Simulation summary

crystal, symmetry, case, theory, remark, result, experimental value
SnNi4S4, I-42m, -, DFT (r2SCAN), -, electronic density of states near the Fermi level (within about 0.2 eV) 0.715 states/eV per atom, -
In3NAsSb, Cm, Cm order with 33% unlike pairs, DFT (r2SCAN), -, V/N 25.8 Å3/atom, -
Al₄N₂PSb, #160, -, vdW-DF-C09, -, electronic density of states near the Fermi level (within about 0.2 eV) 0.186 states/eV per atom, -
CaRuO₄, #141, -, OFR2, -, net spin moment 0.00 Bohr magnetons per atom, -
Zr₄Cr₂IrRh, #123, in the unit cell of Nb₄Cr₂IrRh, OFR2, -, electronic density of states near the Fermi level (within about 0.2 eV) 0.644 states/eV per atom; degree of spin polarisation around E_F -39.74 %; largest local magnetic moment (spin contribution) 0.914 Bohr magnetons, -
CS₂, #136, at 4 GPa, optB88-vdW, -, elastic stiffness constant C11 30.58 GPa; elastic stiffness constant C12 31.21 GPa; elastic stiffness constant C13 21.72 GPa; elastic stiffness constant C33 40.36 GPa; elastic stiffness constant C44 10.40 GPa, -
Ba4Pd2Au, R-3m, on the lattice of Ca4Pd2Au, DFT (PBEsol), -, calculated energy gap 0.00 eV, -
orthorhombic CaF₂, -, -, DFT-LDA, -, elastic Debye temperature θ_D 499.2 K, "CaF2 (Fm-3m): Debye temperature = 479 K (calorimetric, high-temperature value from specific heat)"
Mn2Rh3Sb, P-3m1, -, DFT (PBEsol), without LO-TO splitting, highest-frequency Γ mode without LO–TO splitting 228 cm⁻¹, -
Li₂HfF₆, #162, at 9 GPa, vdW-DF3-opt2, -, calculated minimum direct energy gap 7.818 eV, -
YAlCO, R-3m, -, DFT (r2SCAN), -, G_H 113.8 GPa; Young's modulus (Voigt–Reuss–Hill average) 277.3 GPa; elastic stiffness constant C11 315.2 GPa; elastic stiffness constant C12 75.76 GPa; elastic stiffness constant C13 101.4 GPa, -
AuSbS₂, #62, -, rev-vdW-DF2, -, strong-absorption onset (α = 10 μm⁻¹) 1.340 eV; reflectance at 589 nm 45.95 %; index of refraction n for 589 nm light 4.104; k (589 nm) 2.079; index of refraction n for 193 nm light 1.694; k (193 nm) 1.838, -
2H-YCuO2, P63/mmc, -3% biaxial strain in the (0001) plane, DFT (r2SCAN), -, calculated minimum direct energy gap 3.055 eV, -
MgHg5S2Te4, P3m1, -, vdW-DF3-opt1, doubtful: it includes the strain energy of another functional's geometry, ΔH_f -0.21 eV atom⁻¹, -
LaAgIn₅, #123, under biaxial strain of -1.5% in the (001) plane, hybrid DFT (HSE06), doubtful, electronic density of states near the Fermi level (within about 0.2 eV) 0.335 states/eV per atom, -
NiAg8, I4/mmm, -, DFT (PBEsol), -, V/N 15.9 Å3/atom, -